DFT results

Compound	Symmetry	Theory	Result
AuCu3-type USn₃	-	DFT-r2SCAN	Fermi-level DOS projected onto U 6d orbitals (per eV per U atom) 0.44; Fermi-level DOS projected onto U 5f orbitals (per eV per U atom) 1.27; Fermi-level DOS projected onto Sn 5s orbitals (per eV per Sn atom) 0.068; Fermi-level DOS projected onto Sn 5p orbitals (per eV per Sn atom) 0.32
Zr4NiGe	I422	DFT-r2SCAN	Fermi-level DOS projected onto Zr 4d orbitals (per eV per Zr atom) 1.13; Fermi-level DOS projected onto Ni 3d orbitals (per eV per Ni atom) 0.62; Fermi-level DOS projected onto Ge 4s orbitals (per eV per Ge atom) 0.012; Fermi-level DOS projected onto Ge 4p orbitals (per eV per Ge atom) 0.24
orthorhombic Al2 Sc1 Zr1	Pmmm	DFT-r2SCAN	Fermi-level DOS projected onto Sc 3d orbitals (per eV per Sc atom) 0.96; Fermi-level DOS projected onto Zr 4d orbitals (per eV per Zr atom) 0.96; Fermi-level DOS projected onto Al 3p orbitals (per eV per Al atom) 0.27
rhombohedral B2 Ca3 Ir7	R-3m	DFT-r2SCAN	Fermi-level DOS projected onto Ca 3d orbitals (per eV per Ca atom) 0.12; Fermi-level DOS projected onto Ir 5d orbitals (per eV per Ir atom) 0.77; Fermi-level DOS projected onto B 2p orbitals (per eV per B atom) 0.15
orthorhombic As1 Se1 Zr1	Immm	DFT-r2SCAN	Fermi-level DOS projected onto Zr 4d orbitals (per eV per Zr atom) 0.21; Fermi-level DOS projected onto As 4s orbitals (per eV per As atom) 0.003; Fermi-level DOS projected onto As 4p orbitals (per eV per As atom) 0.12; Fermi-level DOS projected onto Se 4p orbitals (per eV per Se atom) 0.053
La2MgAlSe5	Cmc21	r2SCAN+rVV10	Fermi-level DOS projected onto La 5d orbitals (per eV per La atom) 0.44; Fermi-level DOS projected onto La 4f orbitals (per eV per La atom) 0.17; Fermi-level DOS projected onto Al 3p orbitals (per eV per Al atom) 0.13; Fermi-level DOS projected onto Se 4p orbitals (per eV per Se atom) 0.024
hexagonal Ga2 Ni1 Y6	P-62m	DFT-r2SCAN	Fermi-level DOS projected onto Y 4d orbitals (per eV per Y atom) 0.72; Fermi-level DOS projected onto Ni 3d orbitals (per eV per Ni atom) 0.28; Fermi-level DOS projected onto Ga 4s orbitals (per eV per Ga atom) 0.021; Fermi-level DOS projected onto Ga 4p orbitals (per eV per Ga atom) 0.43
SrCaLa2Ni	P4/mmm	DFT-r2SCAN	Fermi-level DOS projected onto Sr 4d orbitals (per eV per Sr atom) 0.74; Fermi-level DOS projected onto Ca 3d orbitals (per eV per Ca atom) 0.39; Fermi-level DOS projected onto La 5d orbitals (per eV per La atom) 1.32; Fermi-level DOS projected onto La 4f orbitals (per eV per La atom) 0.098; Fermi-level DOS projected onto Ni 3d orbitals (per eV per Ni atom) 0.18